Computed values

Compound & Case & Functional & Remark & Result \\
\hline
Mo-doped β-Ga₂O₃ (C2/m, 2.5% of Ga sites substituted, 9.5×10²⁰ cm⁻³) & ordered neutral dopants, site CN = 6 (O neighbors), undoped-host lattice (r2SCAN), w/o SOC & LAK on r2SCAN geometries & not checked against measurements & calculated mean energy of the lowest majority-spin impurity band in the gap (above the valence band edge) 2.21 eV; calculated bottom of the lowest majority-spin impurity band in the gap (above the valence band edge) 2.20 eV; calculated top of the lowest majority-spin impurity band in the gap (above the valence band edge) 2.22 eV; occupation of the lowest in-gap majority-spin impurity band 100 %; share on Mo of the lowest majority-spin impurity band in the gap 82 %; share on Mo's neighbors of the lowest majority-spin impurity band in the gap 9 % \\
Al-doped 3C-SiC (F-43m) with 3.12% of the C sites substituted (1.5×10²¹ cm⁻³) & neutral dopants in a periodic supercell, undoped r2SCAN lattice parameters, without SOC & r2SCAN & not checked against measurements; the valence band edge is ill-defined & calculated mean energy of the lowest majority-spin impurity band in the gap (above the valence band edge) 0.70 eV; calculated bottom of the lowest majority-spin impurity band in the gap (above the valence band edge) 0.53 eV; calculated top of the lowest majority-spin impurity band in the gap (above the valence band edge) 1.18 eV; occupation of the lowest in-gap majority-spin impurity band 100 %; share on Al of the lowest majority-spin impurity band in the gap 20 %; share on Al's neighbors of the lowest majority-spin impurity band in the gap 32 % \\
Ga-doped 3C-SiC (F-43m) with 3.12% of the C sites substituted (1.5×10²¹ cm⁻³) & neutral dopants in a periodic supercell, undoped r2SCAN lattice parameters, without SOC & HSE06 on r2SCAN geometries & not checked against measurements; the valence band edge is ill-defined & calculated mean energy of the lowest majority-spin impurity band in the gap (above the valence band edge) 0.43 eV; calculated bottom of the lowest majority-spin impurity band in the gap (above the valence band edge) 0.38 eV; calculated top of the lowest majority-spin impurity band in the gap (above the valence band edge) 1.08 eV; occupation of the lowest in-gap majority-spin impurity band 100 %; share on Ga of the lowest majority-spin impurity band in the gap 32 %; share on Ga's neighbors of the lowest majority-spin impurity band in the gap 27 % \\
3.0×10²¹ cm⁻³ In-doped SiC (polytype 4H, P63mc, C-site dopant fraction 6.25%) & ordered array of neutral impurities on hexagonal (h) sites, 4 nearest-neighbor Si, pure host's r2SCAN lattice, local symmetry 3m, spin-orbit coupling neglected & LAK on r2SCAN geometries & not checked against measurements; another form is close in energy, and other methods may prefer it & calculated mean energy of the lowest majority-spin impurity band in the gap (above the valence band edge) 0.40 eV; calculated bottom of the lowest majority-spin impurity band in the gap (above the valence band edge) -0.03 eV; calculated top of the lowest majority-spin impurity band in the gap (above the valence band edge) 0.75 eV; occupation of the lowest in-gap majority-spin impurity band 100 %; share on In of the lowest majority-spin impurity band in the gap 19 %; share on In's neighbors of the lowest majority-spin impurity band in the gap 28 % \\
4H-SiC (P63mc) with Sb on 6.25% of the C sites (3.0×10²¹ cm⁻³) & periodic array of neutral dopants, site beside 4 Si (hexagonal), at the undoped r2SCAN lattice, site symmetry 3m, no spin-orbit coupling & LAK on r2SCAN geometries & not checked against measurements; another form is close in energy, and other methods may prefer it; the valence band edge is ill-defined & calculated mean energy of the lowest majority-spin impurity band in the gap (above the valence band edge) 0.22 eV; calculated bottom of the lowest majority-spin impurity band in the gap (above the valence band edge) -0.20 eV; calculated top of the lowest majority-spin impurity band in the gap (above the valence band edge) 0.99 eV; occupation of the lowest in-gap majority-spin impurity band 100 %; share on Sb of the lowest majority-spin impurity band in the gap 35 %; share on Sb's neighbors of the lowest majority-spin impurity band in the gap 17 % \\
1.3×10²¹ cm⁻³ Al-doped SiC (polytype 4H, P63mc, C-site dopant fraction 2.78%) & periodically repeated neutral dopants, k site coordinated by 4 Si, r2SCAN lattice constants of the pristine host, site symmetry 3m, no SOC & LAK on r2SCAN geometries & not checked against measurements; another form is close in energy, and other methods may prefer it & calculated mean energy of the lowest majority-spin impurity band in the gap (above the valence band edge) 0.79 eV; calculated bottom of the lowest majority-spin impurity band in the gap (above the valence band edge) 0.49 eV; calculated top of the lowest majority-spin impurity band in the gap (above the valence band edge) 1.21 eV; occupation of the lowest in-gap majority-spin impurity band 100 %; share on Al of the lowest majority-spin impurity band in the gap 21 %; share on Al's neighbors of the lowest majority-spin impurity band in the gap 33 % \\
Ga-doped 3C-SiC (F-43m) with 6.25% of the C sites substituted (3.0×10²¹ cm⁻³) & neutral dopants in a periodic supercell, undoped r2SCAN lattice parameters, without SOC & LAK on r2SCAN geometries & not checked against measurements; its carriers are neither clearly free nor bound; the valence band edge is ill-defined & calculated mean energy of the lowest majority-spin impurity band in the gap (above the valence band edge) 0.67 eV; calculated bottom of the lowest majority-spin impurity band in the gap (above the valence band edge) 0.47 eV; calculated top of the lowest majority-spin impurity band in the gap (above the valence band edge) 1.36 eV; occupation of the lowest in-gap majority-spin impurity band 99 %; share on Ga of the lowest majority-spin impurity band in the gap 33 %; share on Ga's neighbors of the lowest majority-spin impurity band in the gap 28 % \\
GaN (hexagonal, P63mc) with 2.78% Si occupancy on the N site (1.2×10²¹ cm⁻³) & neutral dopants in a periodic supercell, undoped r2SCAN lattice parameters, without SOC & LAK on r2SCAN geometries & not checked against measurements; the valence band edge is ill-defined & calculated mean energy of the lowest majority-spin impurity band in the gap (above the valence band edge) 0.39 eV; calculated bottom of the lowest majority-spin impurity band in the gap (above the valence band edge) 0.16 eV; calculated top of the lowest majority-spin impurity band in the gap (above the valence band edge) 0.59 eV; occupation of the lowest in-gap majority-spin impurity band 100 %; share on Si of the lowest majority-spin impurity band in the gap 23 %; share on Si's neighbors of the lowest majority-spin impurity band in the gap 28 % \\
3.0×10²¹ cm⁻³ Bi-doped SiC (polytype 4H, P63mc, C-site dopant fraction 6.25%) & ordered array of neutral impurities on hexagonal (h) sites, 4 nearest-neighbor Si, pure host's r2SCAN lattice, local symmetry 3m, spin-orbit coupling neglected & HSE06 on r2SCAN geometries & not checked against measurements; another form is close in energy, and other methods may prefer it; the valence band edge is ill-defined & calculated mean energy of the lowest majority-spin impurity band in the gap (above the valence band edge) 0.23 eV; calculated bottom of the lowest majority-spin impurity band in the gap (above the valence band edge) -0.11 eV; calculated top of the lowest majority-spin impurity band in the gap (above the valence band edge) 0.84 eV; occupation of the lowest in-gap majority-spin impurity band 100 %; share on Bi of the lowest majority-spin impurity band in the gap 32 %; share on Bi's neighbors of the lowest majority-spin impurity band in the gap 17 % \\
W-doped β-Ga₂O₃ (C2/m, 2.5% of Ga sites substituted, 9.5×10²⁰ cm⁻³) & ordered neutral dopants, site CN = 6 (O neighbors), undoped-host lattice (r2SCAN), w/o SOC & TASK on r2SCAN geometries & not checked against measurements & calculated mean energy of the lowest majority-spin impurity band in the gap (above the valence band edge) 3.33 eV; calculated bottom of the lowest majority-spin impurity band in the gap (above the valence band edge) 3.32 eV; calculated top of the lowest majority-spin impurity band in the gap (above the valence band edge) 3.33 eV; occupation of the lowest in-gap majority-spin impurity band 100 %; share on W of the lowest majority-spin impurity band in the gap 81 %; share on W's neighbors of the lowest majority-spin impurity band in the gap 10 % \\
P42/mnm phase of SnO₂ containing 1.7×10²¹ molybdenum atoms per cm³ in place of 6.25% of its tin atoms & neutral dopants in a periodic supercell, undoped r2SCAN lattice parameters, without SOC & LAK on r2SCAN geometries & not checked against measurements & calculated mean energy of the lowest majority-spin impurity band in the gap (above the valence band edge) 1.23 eV; calculated bottom of the lowest majority-spin impurity band in the gap (above the valence band edge) 1.16 eV; calculated top of the lowest majority-spin impurity band in the gap (above the valence band edge) 1.29 eV; occupation of the lowest in-gap majority-spin impurity band 100 %; share on Mo of the lowest majority-spin impurity band in the gap 77 %; share on Mo's neighbors of the lowest majority-spin impurity band in the gap 9 % \\